According to HSE03, trigonal Hf₅S₂Se₈ (space group P3̄m1) has a computed minimum vertical band gap of 1.786 eV.

At the HSE level, a sheet of ZrTiSn2Se8 (on the lattice of ZrTiSn2S8) shows a computed minimum vertical band gap of 0.870 eV.

At the HSE06@PBE level, tetragonal Pb₂ZrHfO₆ (lead zirconium hafnium oxide) (space group P4mm) (pressurized to 7.5 GPa) shows a computed minimum vertical band gap of 3.643 eV.

At the HSEsol level, Ga2NBr (space group P3m1) shows a computed minimum vertical band gap of 0.595 eV.

According to DFT-LDA, tetragonal In₆AlN₇ (indium aluminum nitride) (space group I4̄m2) (remark: doubtful: the gap is so narrow that the bands may be crossed or inverted) has a computed minimum vertical band gap of 0.025 eV.

According to HSE06@PBE, BaAl2ZrO6 (space group R32) (at 3 GPa) has a computed minimum vertical band gap of 5.083 eV.

At the GGA-PBEsol level, tetragonal HfZr₂TiO₈ (hafnium zirconium titanium oxide) (space group P4̄2m) (under biaxial strain of +1.5% in the (001) plane, other dimensions fixed) shows a computed minimum vertical band gap of 3.243 eV.

According to HSEsol, a 2D form of BiScSeTe₂ (+1.2% uniaxial strain along the shortest lattice vector) has a computed minimum vertical band gap of 1.414 eV.